[PBEsol on HSE06 geometries] β-N4Si3 (P6_3/m), germanium–oxygen complex (GeSi–ON), charge 0, spin 1/2, on the N site with 3 Si at a mean 1.73 Å, about Cs symmetry, nucleus: N with 2 Si at 1.72 Å and 1 Ge at 1.84 Å, 1.84 Å from the atom with the most spin (remark: this charge is never the stable one): isotropic ¹⁴N hyperfine coupling a = 11.2 MHz, axial ¹⁴N hyperfine coupling b (A∥ = a + 2b) = 7.52 MHz, quadrupole coupling eQVzz/h of ¹⁴N = -1.81 MHz, net spin on the atom (in its Voronoi cell) = 0.136 electrons